amorphous In-Zn oxide (In:Zn = 5:1), In atom (bonded to 6 O and 1 H; to 6 O without the defect; 2.24 Å from the defect) at interstitial H (charge -1; as H on metal; nearest metals In at 1.8 Å, In at 2.2 Å, In at 2.8 Å, In at 3.0 Å and In at 3.3 Å)
functional: LAK on r2SCAN geometries
remark: such values missed their lab check, which had only other elements; a learned potential made the glass; the structure isn't a minimum in HSE06; usually not the lowest form at this charge
¹¹⁵In NMR quadrupolar coupling parameter C_Q: -260 MHz

amorphous In-Ga-Zn-O (In:Ga:Zn = 4:1:1), In atom (neighbours O at 2.04, 2.09, 2.11, 2.21 and 2.38 Å; nearest metal Zn at 3.13 Å; 2.57 Å from the defect) at interstitial H (charge +1; as a hydroxyl; nearest metals In at 2.6 Å, In at 2.7 Å, In at 2.7 Å, In at 3.0 Å and In at 3.1 Å)
functional: LAK on r2SCAN geometries
remark: such values missed their lab check, which had only other elements; a learned potential made the glass
¹¹⁵In NMR quadrupolar coupling parameter C_Q: 343 MHz
quadrupolar asymmetry parameter ηQ: 0.76

amorphous In-Zn mixed oxide with a molar In-to-Zn ratio of 2:1, In atom (bonded to 5 O; to 6 O without the defect; 2.47 Å from the defect) at interstitial H (charge -1; as a hydroxyl; nearest metals In at 2.4 Å, In at 2.5 Å, In at 2.6 Å, Zn at 2.6 Å and In at 2.9 Å)
functional: HSE06 on r2SCAN geometries
remark: such values missed their lab check, which had only other elements; a learned potential made the glass; the structure isn't a minimum in HSE06; it may ionize in a larger cell; metals trap two of the electrons, and in HSE06 such forms are almost never as stable as charge +1; includes a lasting rearrangement of the glass
¹¹⁵In NMR quadrupolar coupling parameter C_Q: 225 MHz

amorphous In-Ga mixed oxide with a molar In-to-Ga ratio of 2:1, In atom (bonded to 5 O; to 6 O without the defect; 2.34 Å from the defect) at an O vacancy holding one H (charge -1; as H on metal; the missing O was bonded to 4 In; nearest metals In at 2.1 Å, In at 2.2 Å, In at 2.3 Å, In at 2.4 Å and Ga at 2.7 Å)
functional: HSE06 on r2SCAN geometries
remark: such values missed their lab check, which had only other elements; a learned potential made the glass; it may ionize in a larger cell; metals trap two of the electrons, and in HSE06 such forms are almost never as stable as charge +1
¹¹⁵In NMR quadrupolar coupling parameter C_Q: -236 MHz

a-In2O3, In atom (bonded to 5 O; 3.23 Å from the defect) at an O vacancy holding two H (charge +2; as one H on metal and a hydroxyl; the missing O was bonded to 3 In; nearest metals In at 2.2 Å, In at 2.3 Å, In at 2.4 Å, In at 3.2 Å and In at 3.2 Å)
functional: HSE06 on r2SCAN geometries
remark: such values missed their lab check, which had only other elements; a learned potential made the glass
¹¹⁵In NMR quadrupolar coupling parameter C_Q: -276 MHz

amorphous In-Ga mixed oxide with a molar In-to-Ga ratio of 3:1, In atom (bonded to 5 O; 3.98 Å from the defect) at an O vacancy (charge +2; the missing O was bonded to 3 In and 1 Ga; nearest metals Ga at 2.0 Å, In at 2.3 Å, In at 2.7 Å, In at 2.8 Å and In at 3.1 Å)
functional: HSE06 on r2SCAN geometries
remark: such values missed their lab check, which had only other elements; a learned potential made the glass; the sign means little, as η is near 1
¹¹⁵In NMR quadrupolar coupling parameter C_Q: -140 MHz

amorphous In-Ga-Zn oxide (In:Ga:Zn = 2:1:3), In atom (bonded to 5 O; 3.44 Å from the defect) at interstitial H (charge -1; as H on metal; nearest metals Ga at 1.6 Å, Zn at 1.9 Å, Zn at 3.1 Å, In at 3.2 Å and In at 3.3 Å)
functional: HSE06 on r2SCAN geometries
remark: such values missed their lab check, which had only other elements; a learned potential made the glass; usually not the lowest form at this charge; includes a lasting rearrangement of the glass
¹¹⁵In NMR quadrupolar coupling parameter C_Q: 179 MHz

amorphous In-Zn mixed oxide with a molar In-to-Zn ratio of 1:2, In atom (bonded to 5 O; 3.11 Å from the defect) at interstitial H (charge -1; as a hydroxyl; nearest metals Zn at 2.5 Å, In at 2.8 Å, Zn at 2.9 Å, Zn at 3.1 Å and In at 3.1 Å)
functional: HSE06 on r2SCAN geometries
remark: such values missed their lab check, which had only other elements; a learned potential made the glass; it may ionize in a larger cell; metals trap two of the electrons, and in HSE06 such forms are almost never as stable as charge +1
¹¹⁵In NMR quadrupolar coupling parameter C_Q: 87 MHz